We ran r²SCAN+rVV10 on TeSO (P-62m) and found that its calculated density is 4.08 g/cc, its formation energy with respect to competing phases is 301 meV atom⁻¹, its cohesive energy (E_coh) is 3.11 eV/atom and its DOS(EF) is 0.28 per eV per atom.
We ran HSE06 on CsBPO4F (No. 198) (wavelength: 589) and found that its 589 nm refractive index calculated with the HSE06 hybrid functional is 1.56 and its birefringence at 589 nm from the HSE06 band structure is 0.000.
When Fe2MoO6 (C2) is calculated with r²SCAN+U, the calculated density is 3.54 g/cc and the formation energy with respect to competing phases is 163 meV atom⁻¹.
When Mn8Nb3Zr (No. 156) (spin polarisation off) is calculated with r²SCAN, the ΔEf is 0.2 eV/atom.
We ran r²SCAN on the (112) surface of Pt3PdMn4 (No. 139) and found that its work function is 4.4 eV.
When FeO(OH)·H2O (No. 1) is calculated with r²SCAN+U+rVV10, the incompressibility is 71 GPa.
In experiments on CaSe (Fm-3m), the formation enthalpy is -88 kcal/mol (298 K). When CaSe (calcium monoselenide) (No. 216) (spin polarisation off) is calculated with r²SCAN+rVV10, the ΔEf is -2.0 eV/atom.
When anti-Ruddlesden-Popper Ca4Sb2O (No. 139) is calculated with HSE06, the computed direct gap Eg^dir is 1.84 eV.
We ran r²SCAN on LaMn2PN (Cmcm) and found that its calculated density is 6.27 g/cc, its formation energy with respect to competing phases is -74 meV atom⁻¹, its cohesive energy (E_coh) is 4.81 eV/atom and its DOS(EF) is 0.42 per eV per atom.
We ran r²SCAN+U on RuCr2BaO6 (No. 63) (remark: the magnetic order is undecided) and found that its largest atom-resolved magnetic moment is 2.40 μ_B, its net magnetization is 0.33 T and its min(E_non-FM) − EFM is -40 meV per magnetic atom.
When C3Sb5As (No. 147) is calculated with r²SCAN+rVV10, the ΔEf is 0.0 eV/atom.
We ran r²SCAN+rVV10 on WZrSe4 (No. 143) and found that its mean atomic volume is 24 Å^3/atom.
We ran r²SCAN on NiVB (No. 216) (remark: the magnetic order is undecided) and found that its net spin moment is 0.1 μB per atom.
We ran r²SCAN+U on CrAuCuO5 (No. 36) and found that its ΔEf is -0.9 eV/atom.
When Cs4CI3 (R-3m) is calculated with r²SCAN, the net spin moment is 0.0 μB per atom.
We ran r²SCAN+rVV10 on WHgI6 (No. 132) and found that its calculated density is 6.33 g/cc, its formation energy with respect to competing phases is 216 meV atom⁻¹, its cohesive energy (E_coh) is 2.23 eV/atom and its DOS(EF) is 0.60 per eV per atom.
We ran r²SCAN on Sr2Al2O5 (Pca21) and found that its calculated density is 4.14 g/cc, its formation energy with respect to competing phases is 21 meV atom⁻¹ and its cohesive energy (E_coh) is 6.02 eV/atom.
When MnHfB4 (No. 65) is calculated with r²SCAN, the largest atom-resolved magnetic moment is 1.74 μ_B, the net magnetization is 0.00 T, the absolute spin polarisation at the Fermi level is 0.00 % and the min(E_non-FM) − EFM is -29 meV per magnetic atom.
When NiZnCuO3 (No. 5) is calculated with r²SCAN+U, the net spin moment is 0.0 μB per atom.
We ran r²SCAN on Fe2CuS4 (No. 160) and found that its incompressibility is 107 GPa.
When ThZr3Pt4 (Cm) is calculated with r²SCAN, the G is 49 GPa and the Young's modulus is 133 GPa.
We ran r²SCAN on Pd3NiAgSe4 (No. 4) and found that its calculated density is 8.14 g/cc, its formation energy with respect to competing phases is 52 meV atom⁻¹, its cohesive energy (E_coh) is 3.61 eV/atom and its DOS(EF) is 0.46 per eV per atom.
We ran r²SCAN+U on Fe2Ni3Y3O12 (No. 230) and found that its net spin moment is 0.1 μB per atom.
When the (11-21) surface of CrNb2N3 (P-62m) is calculated with r²SCAN, the surface energy σ is 2.4 J/m^2.
As measured, TiO2 (phase not stated) has a shear modulus of 113 GPa (polycrystal, 298 K) and a Young's modulus of 282 GPa. We ran r²SCAN on TiO2 (P42/n) and found that its G is 21 GPa and its Young's modulus is 55 GPa.
We ran r²SCAN+rVV10 on In2WO5(O2) (Pna21) and found that its computed electronic band gap is 2.5 eV.
We ran r²SCAN on V4Nb4Sr5Na3O24 (No. 1) and found that its ΔEf is -2.9 eV/atom.
When TaSnGaO6 (No. 14) is calculated with r²SCAN+rVV10, the ΔEf is -2.4 eV/atom.
When HfB4O8 (No. 62) is calculated with HSE06, the net spin moment is 0.0 μB per atom.
When Cr2CAs (No. 194) (double counting: fixed, bands: pbesol, kelvin: 600) is calculated with PBEsol+DMFT at 600 K with a fixed double counting, paramagnetic, the DMFT-calculated electronic gap of the paramagnet is 0.0 eV, the DMFT mass enhancement is 1.67, the DMFT Sommerfeld coefficient Cel/T per formula unit is 17.7 mJ/(mol K²), the largest long-time local moment (z component, paramagnetic DMFT) is 0.60 μ_B and the largest instantaneous local magnetic moment along one axis from DMFT is 2.02 μ_B.
When ZrTiMoMn3 (P63mc) (double counting: fixed, bands: pbesol, kelvin: 600) is calculated with PBEsol+DMFT at 600 K with a fixed double counting, paramagnetic, the DMFT-calculated electronic gap of the paramagnet is 0.0 eV, the DMFT mass enhancement is 2.05, the DMFT Sommerfeld coefficient Cel/T per formula unit is 48.2 mJ/(mol K²), the largest long-time local moment (z component, paramagnetic DMFT) is 1.16 μ_B and the largest instantaneous local magnetic moment along one axis from DMFT is 2.40 μ_B.
We ran r²SCAN on PrYCr4Si4 (P4/mmm) and found that its incompressibility is 98 GPa.